Computed values

At the DFT (PBE) level, an atomically thin sheet of Hf2S3Se3Ti (ε_biax = +2% in plane) shows a mean nearest-neighbor separation of 2.538 angstrom, a vertical distance between the top and bottom atoms of 2.929 angstrom, a shortest bond length from Ti to its first coordination sphere of 2.487 angstrom and a longest Ti–neighbour distance in the first coordination sphere of 2.602 angstrom.
At the DFT (PBEsol) level, GePb2S3 (P-3m1, trigonal) (+2.4% biaxial strain in (0001), no Poisson relaxation) shows a mean nearest-neighbor separation of 2.873 angstrom, a shortest bond length from Ge to its first coordination sphere of 2.781 angstrom and a longest Ge–neighbour distance in the first coordination sphere of 2.781 angstrom.
At the DFT (PBE) level, an atomically thin sheet of titanium disulfide shows a mean nearest-neighbor separation of 2.429 angstrom, a vertical distance between the top and bottom atoms of 2.845 angstrom, a lattice parameter a of 3.410 angstrom and a mean distance between the titanium site and the 6 closest atoms of 2.429 angstrom.
At the rev-vdW-DF2 level, GaGe2InTe5 (P3m1, trigonal) (in the ScGe2InTe5 lattice) shows a mean nearest-neighbor separation of 2.897 angstrom and a mean distance between the gallium site and the 6 closest atoms of 2.961 angstrom.
According to DFT (PBE), an atomically thin sheet of hafnium disulfide (in the HfSe2 lattice) has a mean nearest-neighbor separation of 2.584 angstrom, a vertical distance between the top and bottom atoms of 2.784 angstrom and a mean distance between the sulfur site and the 3 closest atoms of 2.584 angstrom.
According to DFT (PBE), AsIn6P5 (C222, orthorhombic) (-2.4% biaxial strain in (001), no Poisson relaxation) has a mean nearest-neighbor separation of 2.547 angstrom, a shortest bond length from In to its first coordination sphere of 2.540 angstrom and a longest In–neighbour distance in the first coordination sphere of 2.609 angstrom.
According to DFT (PBE), CNTi2 (R-3m, rhombohedral) (-3% biaxial strain in (0001), no Poisson relaxation) has a mean nearest-neighbor separation of 2.092 angstrom, a shortest bond length from N to its first coordination sphere of 2.089 angstrom and a longest N–neighbour distance in the first coordination sphere of 2.120 angstrom.
According to DFT (PBE), an atomically thin sheet of TiSnSe4 (titanium tin selenide) (ε_biax = +4% in plane) has a mean nearest-neighbor separation of 2.645 angstrom, a vertical distance between the top and bottom atoms of 3.025 angstrom, a shortest bond length from Sn to its first coordination sphere of 2.747 angstrom and a longest Sn–neighbour distance in the first coordination sphere of 2.830 angstrom.